Simulation summary

With PBEsol, we obtain for HfGeSi₄N₈ in No. 1 a mean atomic volume of 10.6 Å³ per atom.
With PBEsol, we obtain for RuIr₃Si₈ in No. 65 a density ρ of 8.236 g cm⁻³, an average nearest-neighbor distance ⟨d_NN⟩ of 2.442 angstrom, a unit cell dimension a of 8.007 angstrom, a lattice constant b of 11.36 angstrom, a lattice parameter c of 4.001 angstrom and an average nearest-neighbor distance around Ir (CN = 8) of 2.460 angstrom.
With PBE, we obtain for Cs₂AgBi in No. 63 an average electron effective mass of 0.19 m₀.
Calculations on Ga₄AlP₅(112̄0) in No. 160 (t_film = 7.7 Å) with PBEsol yield an ionization energy of 5.44 eV.
Calculations on ScCu2InO4 in P-3m1 with WC (remark: doubtful: it includes the strain energy of another functional's geometry) yield a formation energy of -1.79 eV/atom.
With PBEsol, we obtain for the (001) surface of rock-salt ScN in Fm-3m (6.8 Å film) an ionization energy of 3.56 eV.
With PBE, we obtain for ScNbCo₂Sb₂(112̄0) in No. 160 (t_film = 6.3 Å) an electron work function of 3.84 eV.
Calculations on cubic Na₂S(110) (t_film = 13.9 Å) with HSE06@PBE yield a calculated minimum direct band gap of 3.257 eV.